Simulation summary

a shorted capacitor of wurtzite Ga0.67Sc0.33N (0001) between N-ended TaN(111) electrodes, 8 cation planes thick, ordered alloy with zigzag chains of the rarer cation, rock-salt TaN strained to fit the film, abrupt single-domain model, planes counted from the interface that the polarization points away from / r²SCAN+rVV10 (remark: not checked against measurements; the electrode is strained by up to 6.5%; an electrode reconstructed) / out-of-plane polar cation-anion offset in cation plane 7: 0.56 Å / out-of-plane polar cation-anion offset in cation plane 8: 0.57 Å
amorphous Ga-Zn oxide (Ga:Zn = 1:2), Zn atom (bonded to 4 O; 3.40 Å from the defect) at an O vacancy (charge 0; the missing O was bonded to 2 Ga and 1 Zn; nearest metals Ga at 1.6 Å, Ga at 1.6 Å, Zn at 2.9 Å, Zn at 3.4 Å and Zn at 3.4 Å) / HSE06 on r²SCAN geometries (remark: such values missed their lab check; a learned potential made the glass; includes a lasting rearrangement of the glass) / quadrupole coupling C_Q of ⁶⁷Zn: -42.3 MHz
zinc blende GeSi, boron interstitial (Bᵢ), ordered model, q = +1, n_def = 1×10²⁰ cm⁻³, without phonon-carrier scattering / r²SCAN + T-matrix and Boltzmann transport (remark: this method missed its lab check on dopants that give free carriers; the real, disordered material conducts heat much less well) / lattice thermal conductivity at 300 K (free paths limited by boundaries to 20 nm): 7.85 W/(m K) / lattice thermal conductivity at 300 K (free paths limited by boundaries to 100 nm): 17.1 W/(m K) / lattice thermal conductivity at 300 K (free paths limited by boundaries to 1000 nm): 39.8 W/(m K)
non-crystalline InGaZnO₄ with 6.9 surface OH per nm², reaction O-H* + O-ZnEt* → (O)2Zn* + C2H6 (later ligand exchange; following O-H* + ZnEt2 → O-ZnEt* + C2H6; the grafted Zn is bonded to two O of the surface), surface supercell of 1.16 nm² / transition-state theory on HSE06-D3(BJ)//r²SCAN+rVV10 (remark: r2SCAN+rVV10 missed its lab check on barriers; a higher saddle may lie on the way; may be largely strain; one patch of a glass that a learned potential made) / log10 of the rate constant of crossing the barrier in s⁻¹ (100 °C): -9.9 / log10 of the rate constant of crossing the barrier in s⁻¹ (200 °C): -5.1 / log10 of the rate constant of crossing the barrier in s⁻¹ (300 °C): -2.0 / log10 of the rate constant of crossing the barrier in s⁻¹ (400 °C): 0.2